Simulation summary

Crystal & Case & Method & Density of states within about 0.2 eV of the Fermi level [states/eV per atom] \\
\hline
AlPt$_8$ & film, in (100) orientation,, about 8 Å thick ({110} on the underlying cubic axes) & DFT (r2SCAN) & 1.130 \\